DFT results

Calculations on SnSc2MgO6 (R3, no. 146) (pressurized to 12 GPa) with rigid-ion Morse (force field) yield a volume per atom of 10.9 Å3/atom.